{"compound": "(11-20)-oriented In2AlP3 surface", "space_group": "P3m1, No. 156", "system": "4.1 Å thick layer", "method": "PBE", "E_vac − E_VBM [eV]": 5.64}